[OFR2] (11-20) MgZn4S3Te2 surface in R3m, 8.0 Å film: calculated Eg = 2.21 eV
[DFT-HSE06] (11-20) WTiSi2C4 surface in P3m1, 6.3 Å film: calculated Eg = 0.54 eV